Computed values

Within HSE06 on r²SCAN geometries, GaN in F-43m (in tension along [110], other stresses relaxed) (remark: on a coarse k-mesh that may miss the band edges) is found to have an E$_g$ at σ$_{max}$(r2SCAN) of 1.45 eV.
ZnS (zinc sulfide) in F$\bar{4}$3m (fully relaxed (111)[11$\bar{2}$] shear deformation) was studied in HSE06 on r²SCAN geometries (remark: on a coarse k-mesh that may miss the band edges), where its E$_g$ at σ$_{max}$(r2SCAN) equals 1.85 eV.
Within DFT (r2SCAN), GaSb in F-43m (in shear on (111) along [-1-12], other stresses relaxed) (remark: on a k-mesh that may miss the band edges) is found to have a calculated E$_g$ at 31.5% strain in shear of 0.00 eV.
BAs in F-43m (under a constant hydrostatic tension of 2 GPa, in tension along [100], other stresses relaxed, stress and strain counted from the hydrostatic state) was studied in DFT (r2SCAN) (remark: on a k-mesh that may miss the band edges), where its calculated band-gap energy at 27.5% tensile elongation equals 0.00 eV, its calculated band-gap energy at 30% tensile elongation equals 0.00 eV, its calculated band-gap energy at 32.5% tensile elongation equals 0.00 eV, its calculated band-gap energy at 35% tensile elongation equals 0.00 eV and its calculated band-gap energy at 37.5% tensile elongation equals 0.00 eV.
Cleavage along the (010) plane of P (phosphorus) in Cmce (A17-type lattice (a < c < b), cut across a 3.22 Å gap between atomic planes) was studied in r²SCAN+rVV10 (remark: on a k-mesh that may miss the band edges), where its calculated bandgap at a rigid opening displacement of 0.15 Å equals 0.00 eV, its calculated bandgap at a rigid opening displacement of 0.3 Å equals 0.02 eV, its calculated bandgap at a rigid opening displacement of 0.45 Å equals 0.03 eV, its calculated bandgap at a rigid opening displacement of 0.6 Å equals 0.05 eV, its calculated bandgap at a rigid opening displacement of 0.64 Å equals 0.05 eV and its calculated bandgap at a rigid opening displacement of 0.8 Å equals 0.07 eV.
Within HSE06 on r²SCAN geometries, AlN (aluminum nitride) in F$\bar{4}$3m (under [111] uniaxial tensile stress) (remark: on a coarse k-mesh that may miss the band edges) is found to have an E$_g$ at σ$_{max}$(r2SCAN) of 3.59 eV.
Within HSE06 on r²SCAN geometries, AlAs in F-43m (in tension along [221], other stresses relaxed) (remark: on a coarse k-mesh that may miss the band edges) is found to have an E$_g$ at σ$_{max}$(r2SCAN) of 0.95 eV.